First-principles data

crystal; space group; case; method; result
tetragonal Bi2SmO4Br; P4/mmm; at 300 K; DFT (r2SCAN); "median speed (heat carriers along the best direction) 1.9 km/s; median lifetime (heat carriers along the best direction) 19 ps"
hexagonal Zr5Ge3; P63/mcm; Zr 3d, reference: zirconium, in space group 194; DFT (r2SCAN); "binding energy from the Fermi level 178.90 eV; binding energy shift 0.10 eV; initial state part of the shift 0.05 eV; screening part of the shift 0.04 eV"
orthorhombic MoIn2SbO8; Cmmm; at 300 K; r2SCAN+U; "cubic forces at classical thermal displacements percent of harmonic 14; four phonon percent of heat carrying phonons scattering 6; tunnelling percent of conductivity 2"
orthorhombic Cs3IO5; Cmcm; conduction-band electrons; HSE06 + spin-orbit coupling; "Seebeck coefficient at 900 K (doping 1e+18 per cm³) -566 μV/K; Seebeck coefficient at 900 K (doping 1e+19 per cm³) -368 μV/K; Seebeck coefficient at 900 K (doping 1e+20 per cm³) -184 μV/K; Seebeck coefficient at 900 K (doping 1e+21 per cm³) -61 μV/K"
orthorhombic SnZnAsP; I212121; -; DFT (r2SCAN); "refractive indices for light polarised (along a) 3.452; refractive indices for light polarised (along b) 3.460; refractive indices for light polarised (along c) 3.455"
Mg3BN3; P63/mmc; holes; r2SCAN + spin-orbit coupling; "Seebeck coefficient at 900 K (doping 1e+18 per cm³) 826 μV/K; Seebeck coefficient at 900 K (doping 1e+19 per cm³) 628 μV/K; Seebeck coefficient at 900 K (doping 1e+20 per cm³) 430 μV/K; Seebeck coefficient at 900 K (doping 1e+21 per cm³) 233 μV/K"
orthorhombic CuK2Cl3; Pnma; -; r2SCAN+rVV10; "rms displacement at 298 K (Cl, a) 0.135 Å; rms displacement at 298 K (Cl, b) 0.143 Å; rms displacement at 298 K (Cl, c) 0.136 Å"
chalcopyrite LiInTe2; I-42d; electrons; HSE06 + spin-orbit coupling; "Seebeck coefficient at 300 K (doping 1e+18 per cm³) -316 μV/K; Seebeck coefficient at 300 K (doping 1e+19 per cm³) -145 μV/K; Seebeck coefficient at 300 K (doping 1e+20 per cm³) -90 μV/K; Seebeck coefficient at 300 K (doping 1e+21 per cm³) -55 μV/K"
triclinic TbNaP2S6; P-1; -; DFT (r2SCAN); "rms displacement at 298 K (Na, a) 0.186 Å; rms displacement at 298 K (Na, b) 0.175 Å; rms displacement at 298 K (Na, c) 0.253 Å; rms displacement at 298 K (Tb, a) 0.110 Å; rms displacement at 298 K (Tb, b) 0.105 Å; rms displacement at 298 K (Tb, c) 0.104 Å"
wurtzite AlP; -; conduction-band electrons; HSE06 + spin-orbit coupling; "Seebeck coefficient at 900 K (doping 1e+18 per cm³) -701 μV/K; Seebeck coefficient at 900 K (doping 1e+19 per cm³) -503 μV/K; Seebeck coefficient at 900 K (doping 1e+20 per cm³) -311 μV/K; Seebeck coefficient at 900 K (doping 1e+21 per cm³) -144 μV/K"
AgS2O6F2; P21/c; -; DFT (r2SCAN); volume 15 Å³/atom
beta-Ag2Te; -; -; DFT (r2SCAN); "vibrational free energy (50 K) 13 meV/atom; vibrational free energy (100 K) 3 meV/atom; vibrational free energy (200 K) -33 meV/atom; vibrational free energy (298 K) -80 meV/atom; vibrational free energy (600 K) -270 meV/atom; vibrational free energy (1000 K) -583 meV/atom"